First-principles data

(112̄0) TaNbC₂ surface (space group R3̄m), 7.9 Å film | DFT (PBE) | E_surf 3.23 J/m²